Computed values

bare NiAl (110) substrate, Cl atom (bonded to W, and to Al of the surface; Cl-W 2.73 Å, Cl-surface Al 2.26 Å; one of 2 alike) of intact adsorbed WCl6, θ = 1.08 nm⁻² / r2SCAN ΔSCF on r2SCAN+rVV10 geometries (remark: not checked against measurements; partly dissociated, with a bond stretched by over 18%; may be in another magnetic state; at best metastable, as a reacted form is lower) / BE(Cl 2p3/2) + Φ(adsorbate-free surface) − BE(Cl 2p3/2, Cl bonded to W in WCl₆ gas) -2.79 eV / Cl 2p3/2 BE shift, initial-state part (adsorbate-free surface WF added, reference: Cl bonded to W in gas-phase WCl₆) -0.55 eV / Cl 2p3/2 BE shift due to final-state effects, referenced to Cl bound to W in WCl₆ vapor (WF of the adsorbate-free surface added to the BE) -2.24 eV
aluminum-doped wurtzite Zn₀.₆₇Mg₀.₃₃O (12.5% of the cation sites) with 6.25% compensating cation vacancies, fully relaxed, one Zn₂₃Mg₁₆Al₆O₄₈ SQS, lowest unconstrained polarization switching pathway found for 48 f.u. / r2SCAN+rVV10 (remark: not checked against measurements) / energy barrier for polarization reversal 17.9 meV per formula unit
Pca21-phase Hf₀.₅Zr₀.₅O₂ with strontium on 3.12% of its cation sites, 1.56% of its O sites vacant to compensate and a further 1.56% vacant without compensation, fully relaxed, single Zr₁₆Hf₁₅SrO₆₂ SQS / r2SCAN+rVV10 / mean Sr charge state from Bader partitioning, positive for electron loss 1.59 e / mean Hf charge state from Bader partitioning, positive for electron loss 2.73 e / mean Zr charge state from Bader partitioning, positive for electron loss 2.61 e / mean O charge state from Bader partitioning, positive for electron loss -1.36 e
cubic yttria (Ia3̄), yttrium-site scandium, charge +1, spin 1/2, on the Y site with 6 O at a mean 2.28 Å, about C1 symmetry, nucleus: Y with 6 O at 2.22 to 2.34 Å, 2.34 Å from the atom with the most spin / DD-PBE0 on HSE06 geometries (remark: the isotropic part lacks core polarization) / isotropic part of the ⁸⁹Y hyperfine tensor 7.27 MHz / Y-89 axial HFCC b (A∥ = a_iso + 2b) -0.21 MHz